First-principles data

[DFT (PBEsol)] monoclinic Sr2Pt6Sn (C2/m, #12): volume = 19.5 Å³ per atom
[DFT (PBEsol)] orthorhombic SrMgSi (Pnma, #62), -2% [100] uniaxial strain: volume = 24.4 Å³ per atom
[DFT (PBEsol)] tetragonal Hg2SeTe (P-4m2, #115): volume = 31.8 Å³ per atom
[PET-OMat-S (machine-learned potential)] monoclinic Zr3Pt2Si4 (C2/m, #12), +1.5% isotropic strain within the (010) plane: volume = 17.1 Å³ per atom